DFT results

1. TaMo5 (space group P-3m1), (10-10) slab, t_film = 15.5 Å: HSEsol+SOC (remark: doubtful) DOS near E_F (about ±0.2 eV) 0.508 states/eV per atom
2. Pd5Au2Sb (space group I4/mmm), (100) surface, 10.2 Å film: HSE06 DOS near E_F (about ±0.2 eV) 0.322 states/eV per atom
3. CuIn (space group P6/mmm): r2SCAN DOS near E_F (about ±0.2 eV) 0.316 states/eV per atom
4. CoPt3Ni2 (space group C2/m), (1 0 0) slab, t_film = 12.9 Å: r2SCAN+rVV10 DOS near E_F (about ±0.2 eV) 0.870 states/eV per atom, spin polarisation in the vicinity of the Fermi level -55.95 %, largest single-site spin moment (m_max) 2.181 μ_B